Simulation summary

When gaseous MoH2F3 (name: trifluorodihydridomolybdenum) is calculated with ωB97X-D3(BJ), the largest F-Mo-H angle is 129 degrees and the H-Mo-H angle is 53 degrees.